Calculated properties

| Compound | Space group | Method | Result |
|---|---|---|---|
| Ta2RuB2 | I4/mmm | r2SCAN | mean atomic volume 13 Å³/atom |
| CoThI6 | P-31c | r2SCAN+U | ρ_calc 5.07 g cm⁻³; energy relative to the most stable decomposition products 17 meV/atom |
| CaIBr | I4/m | r2SCAN | ρ_calc 3.27 g cm⁻³; energy relative to the most stable decomposition products 11 meV/atom; E_coh 3.64 eV per atom |
| GeSi2O6 | P43212 | r2SCAN | mean atomic volume 14 Å³/atom |